FeCo$_7$ (P-6m2, No. 187) by GGA-PBEsol -> v$_t$ (polycrystal) 3.364 km s⁻¹, θ$_D$ from the mean sound velocity 511.8 K
Ir$_7$Sn (Fm-3m, No. 225) by rev-vdW-DF2 -> v$_t$ (polycrystal) 2.924 km s⁻¹, θ$_D$ from the mean sound velocity 392.7 K
MgGa$_2$Te$_4$ (Ama2, No. 40) by PET-OMat-S (machine-learned potential) -> v$_t$ (polycrystal) 1.702 km s⁻¹, θ$_D$ from the mean sound velocity 174.5 K
ZrFePd$_2$ (I4/mmm, No. 139) by HSEsol -> v$_t$ (polycrystal) 2.597 km s⁻¹, θ$_D$ from the mean sound velocity 347.2 K
Rb$_4$CsI$_5$ (Immm, No. 71) by GGA-PBEsol -> v$_t$ (polycrystal) 1.173 km s⁻¹, θ$_D$ from the mean sound velocity 105.7 K
Cu$_2$CdSiS$_4$ (Aem2, No. 39) by PET-OMat-S (machine-learned potential) -> v$_t$ (polycrystal) 2.359 km s⁻¹, θ$_D$ from the mean sound velocity 290.0 K
Sc$_4$CSeS$_2$ (P-1, No. 2) by GGA-PBEsol -> v$_t$ (polycrystal) 4.311 km s⁻¹, θ$_D$ from the mean sound velocity 557.2 K
In$_2$SeS (P2/m, No. 10) by r²SCAN (remark: doubtful: it relaxed to a cell whose proportions differ from the given one's by over 8%) -> v$_t$ (polycrystal) 1.858 km s⁻¹, θ$_D$ from the mean sound velocity 205.7 K
Ag$_2$S (Cmcm, No. 63) by GGA-PBEsol -> v$_t$ (polycrystal) 1.160 km s⁻¹, θ$_D$ from the mean sound velocity 144.9 K [lab value: Ag2S (α, monoclinic, P21/c): Debye temperature = 70 K]
SrFeRhAs$_2$ (C2, No. 5) by PET-OMat-S (machine-learned potential) -> v$_t$ (polycrystal) 2.180 km s⁻¹, θ$_D$ from the mean sound velocity 269.8 K
Rb$_4$ZrTiBi$_4$ (I222, No. 23) by r²SCAN -> v$_t$ (polycrystal) 1.086 km s⁻¹, θ$_D$ from the mean sound velocity 102.4 K
Cu$_2$SiSeS$_2$ (Cc, No. 9) by r²SCAN -> v$_t$ (polycrystal) 2.870 km s⁻¹, θ$_D$ from the mean sound velocity 362.0 K
NbS2 (Pa-3) by LDA -> v$_t$ (polycrystal) 2.451 km s⁻¹, θ$_D$ from the mean sound velocity 315.4 K [lab value: NbS2 (phase not stated): Debye temperature = 265 K]
ZrNbZn6 (Cmmm), Cmmm order by MACE-MPA-0 (machine-learned potential) -> v$_t$ (polycrystal) 3.196 km s⁻¹, θ$_D$ from the mean sound velocity 420.0 K
Mg$_7$CuO$_8$ (P4/mmm, No. 123) by GGA-PBEsol -> v$_t$ (polycrystal) 5.291 km s⁻¹, θ$_D$ from the mean sound velocity 827.9 K
Ag$_2$AuCu$_5$ (Immm, No. 71) by MACE-MPA-0 (machine-learned potential) -> v$_t$ (polycrystal) 1.886 km s⁻¹, θ$_D$ from the mean sound velocity 260.0 K